Computed values

formula; space group; functional; volume [Å³ per atom]
Mn₅BeB₂; I4/mcm; r2SCAN meta-GGA; 9.7
SrZr₂O₅; Cmmm; r2SCAN meta-GGA; 14.1
Bi₂PdHfO₆; R3̄m; r2SCAN+rVV10; 14.5
Pd₅Te₃; C2; r2SCAN+rVV10; 20.6
Pt₅Ge; C2/m; r2SCAN meta-GGA; 15.3
ScAlNb₂Te₆; P3m1; r2SCAN+rVV10; 28.3
Co₆NiPt; P6̄m2; r2SCAN meta-GGA; 11.4
SrMo2O4; P-1; r2SCAN meta-GGA; 12.9
KCuNiF₆; P2/m; r2SCAN+U; 12.9
Ba4Be4Si19; P-43n; r2SCAN meta-GGA; 19.8
LaTi4Pd2; Pmmn; r2SCAN meta-GGA; 19.5
Ta₂Te₅; Pnma; r2SCAN+rVV10; 27.7
LiSi₃N₄; Pbcn; r2SCAN meta-GGA; 10.4
YTaN; R3̄m; r2SCAN meta-GGA; 16.4
Cu₂Mo₂Te₅; P2₁/m; r2SCAN+rVV10; 23.2
InTaO; P4mm; r2SCAN meta-GGA; 17.4